1. Sr3Ir2C (C2/c), (111) surface, ending in Sr over Sr and Sr: r2SCAN Δz of surface Sr (positive away from the slab center) -0.07 Å